Formula; Case; Theory; ²⁷Al quadrupolar coupling constant [MHz]; net spin within the atom's Voronoi cell [electrons]
wurtzite aluminum nitride; Ru dopant on an Al site (Ru_{Al}), charge +2, spin 1/2, about Cs symmetry, nucleus: Al with 4 N at 1.86 to 1.96 Å, 3.18 Å from the atom with the most spin, mean of 2 alike; r²SCAN on HSE06 geometries; 8.06; 0.009
theta-alumina; Mg dopant on an Al site (Mg_{Al}), charge +1, spin 1, on the Al site with 6 O at a mean 1.93 Å, about Cs symmetry, nucleus: Al with 6 O at 1.87 to 1.97 Å, 1.97 Å from the atom with the most spin, mean of 2 alike; DD-PBE0 on HSE06 geometries; 4.99; -0.006